Computed values

Within PBEsol on rescaled r2SCAN geometries, hydrogen diffusing interstitially in V₂N (divanadium nitride) [P3̄1m, No. 162] (remark: not checked against measurements; reaching this path from the most stable site may cost more) is found to have a migration energy for three-dimensional diffusion excluding zero-point energy of 1.32 eV and an activation energy for three-dimensional migration including r2SCAN zero-point energy of 1.38 eV.